DFT results

At the r2SCAN+rVV10 level, the reaction [C2H5O]* + Hf(MeCp)2Me(OMe) → Me* + [C2H5O]Hf(MeCp)2(OMe) (Hf(MeCp)2Me(OMe) = methoxo(methyl)bis(methylcyclopentadienyl)hafnium) at a full inhibitor layer of ethanol (bound by EtOH + OH* → C2H5O* + H2O; 5.9 per nm²) on amorphous HfO2 with 6.7×10¹⁴ OH/cm² (1.19 nm² of surface per supercell) (remark: one patch of a glass that a learned potential made) shows a shorter forming-or-breaking Hf-O distance at the TS of 2.35 Å, a longer reacting Hf–O bond distance at the saddle point of 2.43 Å, a shorter forming-or-breaking C-Hf distance at the TS of 2.42 Å and a longer reacting C–Hf bond distance at the saddle point of 2.56 Å. According to r2SCAN+rVV10, an inhibitor layer of octylphosphonic acid (bound by OctPO3H2 → PC8H18O3* + ½ H2) on bare TiN(100) (1.78 nm² cell, 0.6 molecules per nm²) (remark: its electronic state is in doubt) has a mean surface-adsorbate O-Ti bond length of 2.08 Å, a mean fragment charge (Bader) for the largest adsorbed piece of a molecule of -0.83 e and a Δμ_z of the cell relative to the uninhibited surface, with z along the outward normal and positive meaning positive end outward of 0.02 e Å. At the transition-state theory on ωB97M-V//r2SCAN+rVV10 level, the reaction Co(CO)2* + H2 → Co(CO)(H2)* + CO on amorphous SiO2 with 4.1 OH per nm², carrying the product of O-H* + CoCp(CO)2 → O-Co(CO)2* + CpH (1.45 nm² cell, gas at 10 Pa) (remark: not checked against measurements; one patch of a glass that a learned potential made; the precursor's own reaction is doubtful; the slab has a lower form) shows an E_A (Arrhenius) for volatile product desorption at 250 °C of 0.15 eV and a log10 of the rate coefficient for desorption of the gaseous product in s⁻¹ at 250 °C of 12.9.